First-principles data

Sn4SbP2 (space group R-3m), Bi substituting for Sn (6-fold site), 1 in 16
functional: GGA-PBEsol
DOS near E$_{F}$ (about ±0.4 eV): 0.355 states/eV per atom

ordered InAs$_{0.4}$Sb$_{0.6}$ (space group Cm), (010) surface plane, 9.0 Å thin film
functional: HSE
remark: doubtful: it includes the strain energy of another functional's geometry
surface energy σ: 0.4 J m⁻²